C12H9ClN2O2Ru (P-1) by r2SCAN+rVV10 → C 2p orbital occupancy per atom 2.7, occupied C 2p band center relative to the valence band maximum -5.33 eV, O 2p orbital occupancy per atom 4.4, occupied O 2p band center relative to the valence band maximum -5.95 eV, Cl 3p orbital occupancy per atom 5.6, occupied Cl 3p band center relative to the valence band maximum -1.00 eV
Ca2P2S6 (P21/c) by r2SCAN meta-GGA → P 3p orbital occupancy per atom 2.9, S 3p orbital occupancy per atom 4.8, occupied S 3p band center relative to the valence band maximum -1.99 eV
Sr2Pt6SbAs (Pmmn) by r2SCAN meta-GGA → As 4s orbital occupancy per atom 1.6, occupied As 4s band centre relative to E_F -12.26 eV, As 4p orbital occupancy per atom 3.6, occupied As 4p band centre relative to E_F -4.67 eV
CaCl6Zr (C2/m) by r2SCAN+rVV10 → Zr 4d orbital occupancy per atom 2.4, Cl 3p orbital occupancy per atom 5.5, occupied Cl 3p band center relative to the valence band maximum -1.41 eV
InGaAsP (R3m) by r2SCAN+rVV10 → In 5s orbital occupancy per atom 1.0, occupied In 5s band center relative to the valence band maximum -6.32 eV, In 5p orbital occupancy per atom 1.7, Ga 4s orbital occupancy per atom 1.1, occupied Ga 4s band center relative to the valence band maximum -7.36 eV, Ga 4p orbital occupancy per atom 1.8
Ni6TaZn (P-6m2) by r2SCAN meta-GGA → Ta 5d orbital occupancy per atom 4.1, occupied Ta 5d band centre relative to E_F -3.40 eV, Ni 3d orbital occupancy per atom 8.9, occupied Ni 3d band centre relative to E_F -1.93 eV, Zn 3d orbital occupancy per atom 10, occupied Zn 3d band centre relative to E_F -7.20 eV
GdRbSTe (R3m) by r2SCAN+rVV10 → Rb 4p orbital occupancy per atom 6.0, occupied Rb 4p band center relative to the valence band maximum -11.19 eV, Gd 5d orbital occupancy per atom 1.8, Gd 4f orbital occupancy per atom 7.1, occupied Gd 4f band center relative to the valence band maximum -4.94 eV, Te 5s orbital occupancy per atom 1.7
C13H22O3 (P21) by r2SCAN+rVV10 → C 2p orbital occupancy per atom 2.9, occupied C 2p band center relative to the valence band maximum -4.27 eV, H 1s orbital occupancy per atom 0.7, occupied H 1s band center relative to the valence band maximum -4.77 eV, O 2p orbital occupancy per atom 4.6, occupied O 2p band center relative to the valence band maximum -3.51 eV
Ir2Ti3Zn (P4/mmm) by r2SCAN meta-GGA → Ti 3d orbital occupancy per atom 3.0, occupied Ti 3d band centre relative to E_F -2.65 eV, Ir 5d orbital occupancy per atom 8.0, occupied Ir 5d band centre relative to E_F -3.88 eV, Zn 3d orbital occupancy per atom 9.9, occupied Zn 3d band centre relative to E_F -7.61 eV
CeIn2O8W (Cmmm) by r2SCAN meta-GGA → Ce 5d orbital occupancy per atom 1.3, occupied Ce 5d band center relative to the valence band maximum -3.06 eV, Ce 4f orbital occupancy per atom 0.9, occupied Ce 4f band center relative to the valence band maximum -1.31 eV, In 5s orbital occupancy per atom 0.5, occupied In 5s band center relative to the valence band maximum -5.12 eV
BLaO12S3 (C2/c) by r2SCAN meta-GGA → La 5d orbital occupancy per atom 1.0, occupied La 5d band center relative to the valence band maximum -4.53 eV, La 4f orbital occupancy per atom 0.2, occupied La 4f band center relative to the valence band maximum -2.80 eV, B 2p orbital occupancy per atom 1.1, occupied B 2p band center relative to the valence band maximum -7.82 eV
GeRhTe4 (C2/m) by r2SCAN+rVV10 → Rh 4d orbital occupancy per atom 8.3, occupied Rh 4d band centre relative to E_F -2.86 eV, Ge 4s orbital occupancy per atom 1.6, occupied Ge 4s band centre relative to E_F -8.59 eV, Ge 4p orbital occupancy per atom 2.5, Te 5s orbital occupancy per atom 1.8
Rb2ScInBr6 (R-3) by r2SCAN+rVV10 → Rb 4p orbital occupancy per atom 6.0, occupied Rb 4p band center relative to the valence band maximum -10.42 eV, Sc 3d orbital occupancy per atom 1.6, In 5s orbital occupancy per atom 1.9, occupied In 5s band center relative to the valence band maximum -2.30 eV, In 5p orbital occupancy per atom 0.9
Ir2LaV2 (I4/mmm) by r2SCAN meta-GGA → Ir 5d orbital occupancy per atom 7.9, occupied Ir 5d band centre relative to E_F -3.63 eV
ScTi3Fe8 (R3m) by r2SCAN meta-GGA → Sc 3d orbital occupancy per atom 2.0, occupied Sc 3d band centre relative to E_F -2.07 eV, Ti 3d orbital occupancy per atom 2.9, occupied Ti 3d band centre relative to E_F -2.01 eV, Fe 3d orbital occupancy per atom 6.8, occupied Fe 3d band centre relative to E_F -2.62 eV
AlGa3Ni6 (P21/m) by r2SCAN meta-GGA → Ni 3d orbital occupancy per atom 8.9, occupied Ni 3d band centre relative to E_F -2.09 eV, Ga 4s orbital occupancy per atom 1.1, occupied Ga 4s band centre relative to E_F -7.77 eV, Ga 4p orbital occupancy per atom 2.5, occupied Ga 4p band centre relative to E_F -4.59 eV